Simulation summary

formula	symmetry	system	theory	remark	ionization potential (IP) [eV]
diantimony tritelluride	R-3m, rhombohedral	sheet, number of layers: 3	DFT (LDA)	-	4.65
Bi2SbGaTe6	Cm	sheet, 1 layer	r2SCAN+rVV10	doubtful	5.22